First-principles data

r2SCAN run on monoclinic ordered NiGe0.25Si0.75 (P2_1) finished: formation energy = -0.42 eV per atom